Computed values

Ge3CSi4O16 in C2; DFT (r2SCAN); ΔE_mix vs. C2221 GeSiO4 and C2221 CSiO4: 5.457 meV atom⁻¹
In4GaPAs4 in I-4m2; MACE-MPA-0 (machine-learned potential); lowest zone-center optical phonon frequency (negative if imaginary): 46.53 cm^-1
TiW in Pm-3m; vdW-DF-cx; density of states within about 0.4 eV of the Fermi energy: 1.422 states/eV per atom
MnGe in P213, (001) surface, 9.5 Å film; DFT (PBE); density of states within about 0.2 eV of the Fermi energy: 0.693 states/eV per atom; spin polarization P close to the Fermi level: -7.98 %; maximum site-projected spin moment: 2.961 Bohr magnetons
MgCdZn2Si2O8 in C2; DFT (PBEsol); average distance d_avg from Cd to the 4 nearest atoms: 2.135 angstrom; average distance d_avg from Mg to the 4 nearest atoms: 2.009 angstrom
ZrSn2S6 in C2/m, 2D slab, 1 layer; PBE+D3(BJ); cleavage energy: 0.3 J/m²
Hf3C2N in C2/m; DFT (PBEsol); lowest zone-center optical phonon frequency (negative if imaginary): 122.3 cm^-1
(001)-oriented Ta2Nb2Mo2C3 surface in C2/m, 7.0 Å film; DFT (PBEsol); density of states within about 0.2 eV of the Fermi energy: 0.818 states/eV per atom
LaOs4As12 in Im-3, neutral Os vacancy, 34-atom cell; DFT (r2SCAN); avg. 1NN radial relaxation around the defect (+ outward, − inward): -0.013 angstrom; largest displacement magnitude among host-lattice atoms: 0.032 angstrom
TaWO4 in Cmmm; DFT (r2SCAN); density of states within about 0.4 eV of the Fermi energy: 0.408 states/eV per atom
GaAlAsSb in P3m1; DFT (LDA); second-order elastic constant C13: 30.86 GPa; second-order elastic constant C33: 136.9 GPa; second-order elastic constant C44: 28.17 GPa; Poisson's ratio from the Hill-averaged bulk and shear moduli: 0.268; empirically estimated Vickers hardness: 5.423 GPa; longitudinal acoustic velocity (polycrystalline average): 4.821 km s⁻¹
NaBaP in P-62m; B3LYP; calculated minimum direct band gap: 2.053 eV
(110)-oriented HfTaNbC3 surface in I4mm, 9.1 Å film; DFT (PBE); density of states within about 0.2 eV of the Fermi energy: 0.239 states/eV per atom
(110)-oriented NbRh surface in P4/mmm, 6.0 Å film; optB88-vdW; density of states within about 0.2 eV of the Fermi energy: 1.075 states/eV per atom
(110)-oriented SrCu2Sb2 surface in P4/nmm, 4.5 Å film; optB86b-vdW (remark: doubtful: it includes the strain energy of another functional's geometry); E_surf: 0.7 J/m²
Sb4Se3TeS2 in Cm; PET-MAD-S 1.6+D3(BJ) (machine-learned potential); V/N: 27 Å³ per atom
(001)-oriented FeCo3 surface in C2/c, 6.1 Å film; AM05; net magnetization: 1.9 μB/atom
NiCu2Al in F-43m, neutral vacant nickel site, 32-atom cell, from the pure elements; SevenNet-l3i5 (machine-learned potential); E_f: 0.8 eV
ZrOSe in P4/nmm, neutral vacant zirconium site, 24-atom cell, from the pure elements; DFT (r2SCAN); E_f: 9.1 eV
BaSrZr2O6 in R3m; SevenNet-l3i5 (machine-learned potential); maximum zone-centre vibrational frequency of the computational cell: 806.7 cm^-1
Ni3Ga, (111) thin film, about 8 Å thick, with Ge for the outermost Ga; DFT (PBEsol); workfunction: 4.9 eV
In2GaAlO6 in P-6m2, lead replacing indium, 1 in 8; DFT (PBEsol); unit cell dimension a: 3.309 angstrom; cell parameter along the c axis: 12.04 angstrom; ⟨d⟩ from the doped site to its 6 NNs: 2.301 angstrom; relative variation of the volume per atom: 1.570 %
orthorhombic LaTaO4, neutral vacant lanthanum site, 24-atom cell; DFT (PBE); calculated largest energy gap near the Fermi level: 2.648 eV; calculated E_LUMO − E_HOMO: 0.491 eV
ZrCo2 in Fd-3m; TPSS; density of states within about 0.4 eV of the Fermi energy: 1.218 states/eV per atom
Lu2Si4TaNbO16 in P-4m2, neutral vacant oxygen site (site 1 of 4), 24-atom cell; DFT (PBE); avg. 1NN radial relaxation around the defect (+ outward, − inward): -0.222 angstrom; largest displacement magnitude among host-lattice atoms: 0.227 angstrom
BaZnOS in Cmcm; DFT (PBEsol); bulk modulus B0: 68 GPa
Pt3PdSi2 in C222, neutral vacant platinum site (site 2 of 3), 24-atom cell; DFT (LDA); density of states within about 0.4 eV of the Fermi energy: 0.347 states/eV per atom
(100)-oriented CoNiGeSi surface in P21, 4.5 Å film; DFT (r2SCAN); density of states within about 0.2 eV of the Fermi energy: 0.582 states/eV per atom
(0001)-oriented corundum-type Ga2O3 surface, 11.2 Å film; DFT (PBE); IP: 7.0 eV
Ti2TaN3 in P-3m1, neutral vacant tantalum site, 48-atom cell; DFT (PBE); density of states within about 0.4 eV of the Fermi energy: 0.390 states/eV per atom
AlInGa2Sb3As in Pm; PET-MAD-S 1.6 (machine-learned potential); V/N: 29 Å³ per atom
MgZnGeSiN4 in P1; GLLB-SC; orientationally averaged effective hole mass (harmonic average): 1.400 mₑ